As1 Co1 Ga1 O1 (P4/nmm) by r2SCAN → EFG V_zz (O) 2.23 ×10²¹ V/m², electric field gradient asymmetry η at the oxygen nucleus 0.00, O NQCC (absolute value) 1.38 MHz, highest ν_NQR(O) 0.413 MHz
B2 Nd3 Ni13 (P6/mmm) by r2SCAN → EFG V_zz (B) -0.52 ×10²¹ V/m², electric field gradient asymmetry η at the boron nucleus 0.00, B NQCC (absolute value) 0.506 MHz, highest ν_NQR(B) 0.253 MHz
Ba2 Nb1 O1 S3 (Immm) by r2SCAN → EFG V_zz (Ba) -4.45 ×10²¹ V/m², electric field gradient asymmetry η at the barium nucleus 0.84, Ba NQCC (absolute value) 25.4 MHz, highest ν_NQR(Ba) 14.1 MHz, EFG V_zz (Nb) -7.19 ×10²¹ V/m², electric field gradient asymmetry η at the niobium nucleus 0.20
Ba1 Ir1 Mg1 Si1 (P4/nmm) by r2SCAN → EFG V_zz (Ba) -12.2 ×10²¹ V/m², electric field gradient asymmetry η at the barium nucleus 0.00, Ba NQCC (absolute value) 69.7 MHz, highest ν_NQR(Ba) 34.9 MHz, EFG V_zz (Mg) 0.53 ×10²¹ V/m², electric field gradient asymmetry η at the magnesium nucleus 0.00
C8H12BGaIN4S2 (C2/m) by r2SCAN+rVV10 → EFG V_zz (I) 49.7 ×10²¹ V/m², electric field gradient asymmetry η at the iodine nucleus 0.08, I NQCC (absolute value) 827 MHz, highest ν_NQR(I) 248 MHz
Mn2 Pt9 Ta1 (P4/mmm) by r2SCAN → EFG V_zz (Ta) -2.61 ×10²¹ V/m², electric field gradient asymmetry η at the tantalum nucleus 0.00, Ta NQCC (absolute value) 200 MHz, highest ν_NQR(Ta) 42.9 MHz, EFG V_zz (Mn) 0.43 ×10²¹ V/m², electric field gradient asymmetry η at the manganese nucleus 0.00
Fe2 In1 Nb1 (P4/mmm) by r2SCAN → EFG V_zz (In) 11.7 ×10²¹ V/m², electric field gradient asymmetry η at the indium nucleus 0.00, In NQCC (absolute value) 219 MHz, highest ν_NQR(In) 36.5 MHz
P1 Ru1 Sc1 (Pnma) by r2SCAN → EFG V_zz (Sc) -1.73 ×10²¹ V/m², electric field gradient asymmetry η at the scandium nucleus 0.34, Sc NQCC (absolute value) 9.22 MHz, highest ν_NQR(Sc) 1.95 MHz, EFG V_zz (Ru) 5.87 ×10²¹ V/m², electric field gradient asymmetry η at the ruthenium nucleus 0.27
Rh2S3 (R-3) by r2SCAN → EFG V_zz (S) 5.01 ×10²¹ V/m², electric field gradient asymmetry η at the sulfur nucleus 0.09, S NQCC (absolute value) 8.41 MHz, highest ν_NQR(S) 4.21 MHz
AgZr2TeO8 (C2/m) by r2SCAN → EFG V_zz (Ag) -10.2 ×10²¹ V/m², electric field gradient asymmetry η at the silver nucleus 0.67, EFG V_zz (Zr) 8.36 ×10²¹ V/m², electric field gradient asymmetry η at the zirconium nucleus 0.33, Zr NQCC (absolute value) 35.6 MHz, highest ν_NQR(Zr) 10.5 MHz
Al1 Ge1 Zr2 (P21/m) by r2SCAN → EFG V_zz (Al) -1.44 ×10²¹ V/m², electric field gradient asymmetry η at the aluminum nucleus 0.97, Al NQCC (absolute value) 5.11 MHz, highest ν_NQR(Al) 1.36 MHz, EFG V_zz (Ge) 1.62 ×10²¹ V/m², electric field gradient asymmetry η at the germanium nucleus 0.56
Ca2 Pd3 Pt1 Si4 (P-4m2) by r2SCAN → EFG V_zz (Ca) 0.86 ×10²¹ V/m², electric field gradient asymmetry η at the calcium nucleus 0.26, Ca NQCC (absolute value) 0.844 MHz, highest ν_NQR(Ca) 0.180 MHz